Simulation summary

Al2AsInP2 (I-4m2); PET-OMAD-S (machine-learned potential); bulk modulus: 71 GPa